With GGA-PBEsol, we obtain for trigonal TaNbCN (space group P3m1) (biaxially strained by +2.4% in the (11-20) plane, cell otherwise fixed) a computed E_g of 0.0 eV. With HSE, we obtain for zinc-blende SiGe (space group F-43m) a computed E_g of 1.1 eV. In the lab, Si0.5Ge0.5 (alloy, amorphous) shows an optical gap of 1.43 eV (film, hydrogenated a-Si,Ge:H, about 50 at.% Ge, magnetron sputtered, Tauc plot). Calculations on orthorhombic sodium antimonate (space group Cmcm) with HSE03 yield a computed E_g of 2.3 eV. When NaSbO3 (ilmenite, R-3) is measured, the band gap is 3.6 eV. Calculations on trigonal MgCd2SnO4 (space group P3m1) with AM05 yield a computed E_g of 0.0 eV.